formula, space group, functional, result
Re₂MgSr₄O₁₂, R3̄m, HSE06 hybrid DFT, theoretical least direct gap 3.26 eV; theoretical band gap with spin-orbit coupling 3.17 eV; theoretical least direct gap with spin-orbit coupling 3.22 eV
ZrY₂Se₅, Cmcm, r2SCAN+rVV10, volume 30.3 Å³ per atom
BiMg₅, Cmmm, r2SCAN meta-GGA, energy of formation -0.06 eV per atom
Ga₅Hf₃, Cmcm, r2SCAN meta-GGA, interband ε2 (3 eV) 20; interband ε2 (5 eV) 13
MgSn(PO4)2, C2/m, HSE06 hybrid DFT, theoretical band gap 4.94 eV
Mn₈Sr₁₆O₂₉, P1, r2SCAN+U, mean Bader charge (Sr) 1.58 e; mean Bader charge (Mn) 1.76 e; mean Bader charge (O) -1.36 e
Si₃PH₉, P2₁/c, r2SCAN+rVV10, gap slope with pressure -349 meV/GPa; theoretical gap slope with log volume 2.33 eV; theoretical least direct gap slope with log volume 0.23 eV; hydrostatic bulk modulus 6.7 GPa
Bi₂SrBaO₆, P2₁, r2SCAN meta-GGA, "electrons per atom (filled shells, Ba 5p) 5.9; band centre from the valence band top (filled shells, Ba 5p) -11.66 eV; electrons per atom (filled shells, Bi 6s) 1.4; band centre from the valence band top (filled shells, Bi 6s) -8.89 eV; electrons per atom (filled shells, Bi 6p) 1.2; band centre from the valence band top (filled shells, Bi 6p) -4.47 eV"
Zn₅MgY₆, Immm, r2SCAN meta-GGA, absorption of a small sphere in water (400 to 700 nm) 16 μm²/μm³; absorption of a small sphere in water (700 to 1350 nm) 6.5 μm²/μm³
PbAuSm, P6₃/mmc, r2SCAN meta-GGA, field gradient Vzz (Pb) -5.51 ×10²¹ V/m²; field gradient's asymmetry (Pb) 0.00
Al₆IrSi₂, P6̄2m, r2SCAN meta-GGA, elastic constant (C11) 220 GPa; elastic constant (C12) 81.6 GPa; elastic constant (C13) 50.6 GPa; elastic constant (C33) 188 GPa; elastic constant (C44) 58.3 GPa
Ru₂Ba₂Ge₂C, C2/m, r2SCAN meta-GGA, permittivity at 633 nm (ε1) 4.4; permittivity at 633 nm (ε2) 12
BiAgCs₄, C2/c, r2SCAN meta-GGA, mean Bader basin volume (Cs) 46.8 Å³; mean Bader basin volume (Ag) 45.0 Å³; mean Bader basin volume (Bi) 83.2 Å³
Sc3AgC, R-3c, r2SCAN meta-GGA, reflectance (450 nm) 46 %; reflectance (550 nm) 47 %; reflectance (633 nm) 42 %; reflectance (650 nm) 41 %
Ru₄ThY₃, R3̄m, r2SCAN meta-GGA, reflectance (450 nm) 43 %; reflectance (550 nm) 45 %; reflectance (633 nm) 51 %; reflectance (650 nm) 51 %
Ag₂SrSb₂, I4/mmm, r2SCAN+rVV10, volume 26.1 Å³ per atom
AmS₂Cl₂, C2/m, r2SCAN+rVV10, electron mass within layers 3.7 m_e; electron density of states mass 5.5 m_e; effective density of conduction states at 300 K 3.2e+20 per cm³; distance to the next conduction band of its spin 0.10 eV; hole mass 2.5 m_e; hole mass within layers 4.9 m_e
Co₆Zn₄MgO₁₆, Cm, r2SCAN+U, other spins edge below the valence band top 0.01 eV; other spins edge above the conduction band bottom 0.90 eV
Gd₃CeS₄, C2/m, r2SCAN meta-GGA, plasma frequency 3.80 eV; rms Fermi velocity 4.88 ×10⁵ m/s; resistivity times mean free path 19.1 ×10⁻¹⁶ Ω m²; lowest plasma frequency 3.02 eV; highest plasma frequency 4.38 eV; resistivity times mean free path along best axis 15.4 ×10⁻¹⁶ Ω m²
C₁₃H₁₇ClN₂O₃S, P1̄, r2SCAN+rVV10, volume 9.1 Å³ per atom
InPtRhMn, I4̄m2, r2SCAN meta-GGA, nearest neighbours (Mn–Pt) 2.75 Å; nearest neighbours (Mn–Rh) 2.75 Å; nearest neighbours (Rh–In) 2.75 Å
UTeO₅, Pbcm, r2SCAN+rVV10, mean electron mass 31.00 electron masses
RhCo₂ScB, P4/mmm, r2SCAN meta-GGA, field gradient Vzz (Sc) 1.24 ×10²¹ V/m²; field gradient's asymmetry (Sc) 0.00; quadrupole coupling size (Sc) 6.58 MHz; highest NQR line (Sc) 1.41 MHz; field gradient Vzz (Co) -7.11 ×10²¹ V/m²; field gradient's asymmetry (Co) 0.05
Sn₃Pd₄Sc₂, P3̄m1, r2SCAN meta-GGA, states at the Fermi level 0.44 per eV per atom